Calculated properties

* Ca2PtPd (space group Fm-3m), (110) surface, 9.7 Å film: BEEF-vdW (remark: doubtful: it includes the strain energy of another functional's geometry) surface energy 0.78 J m-2
* V3W (space group Fm-3m), (110) surface, 4.3 Å film: LDA+SOC surface energy 3.09 J m-2
* In4P2AsSb (space group No. 156), (11-20) face, film 10.7 angstroms in thickness: PET-OMat-S+D3(BJ) (machine-learned potential) surface energy 0.56 J m-2
* CoIn5 (space group No. 140), (100) face, film 10.4 angstroms in thickness: PBEsol surface energy 0.68 J m-2
* LiAs (space group No. 14), (001) face, film 9.4 angstroms in thickness: PBEsol surface energy 0.33 J m-2
* Ta2MoO6 (space group No. 136), (001) face, film 4.3 angstroms in thickness: HSE12s+SOC surface energy 2.34 J m-2
* Ba2AgSi (space group No. 160), (11-20) face, film 9.1 angstroms in thickness: r2SCAN surface energy 0.55 J m-2
* MgBe2P2 (space group No. 164), (10-11) face, film 14.0 angstroms in thickness: HSEsol (remark: doubtful: it includes the strain energy of another functional's geometry) surface energy 0.67 J m-2
* NiAgCu4 (space group No. 164), (10-10) face, film 4.5 angstroms in thickness: EAM (force field) surface energy 1.48 J m-2
* Co6GaAl5 (space group No. 65), (010) face, film 12.0 angstroms in thickness: OFR2 (remark: doubtful: it includes the strain energy of another functional's geometry) surface energy 2.32 J m-2
* BaMnP2S8 (space group No. 147), (10-10) face, film 10.0 angstroms in thickness: HSEsol (remark: doubtful: it includes the strain energy of another functional's geometry) surface energy 0.38 J m-2
* Pd3Zn2Al2 (space group No. 166), (0001) face, film 13.6 angstroms in thickness: r2SCAN surface energy 1.24 J m-2
* MnIr3Al2 (space group P-3m1), (10-10) surface, 14.7 Å film: PBEsol surface energy 2.65 J m-2
* Pr2BiO2 (space group I4/mmm), (101) surface, 11.3 Å film: PBEsol surface energy 0.89 J m-2
* CsBH4 (space group No. 216), (110) face, film 12.8 angstroms in thickness: HSE06 surface energy 0.17 J m-2
* In2Al3N5 (space group No. 5), (100) face, film 3.6 angstroms in thickness: N12 (remark: doubtful: it includes the strain energy of another functional's geometry) surface energy 1.98 J m-2
* Zr4NiZn3 (space group P4/mmm), (110) surface, 4.6 Å film: SevenNet-0 (machine-learned potential) surface energy 1.33 J m-2
* TaPtAl (space group No. 216), (110) face, film 6.4 angstroms in thickness: rMS-RPBEl (remark: doubtful: it includes the strain energy of another functional's geometry) surface energy 2.46 J m-2
* ScTi3 (space group No. 63), (001) face, film 7.0 angstroms in thickness: MACE-MPA-0 (machine-learned potential) surface energy 1.51 J m-2
* BaIr2BAs (space group No. 107), (100) face, film 9.9 angstroms in thickness: r2SCAN+SOC (remark: doubtful: it includes the strain energy of another functional's geometry) surface energy 1.24 J m-2
* Ti5MoRu4 (space group No. 123), (110) face, film 8.6 angstroms in thickness: PBEsol surface energy 2.80 J m-2
* Hg3STe2 (space group No. 36), (100) face, film 20.0 angstroms in thickness: Stillinger-Weber (force field) surface energy 0.45 J m-2
* La3NPBi (space group No. 11), (010) face, film 8.6 angstroms in thickness: vdW-DF-cx (remark: doubtful: it includes the strain energy of another functional's geometry) surface energy 1.08 J m-2
* Co5Cu2 (space group No. 71), (100) face, film 4.9 angstroms in thickness: r2SCAN surface energy 2.30 J m-2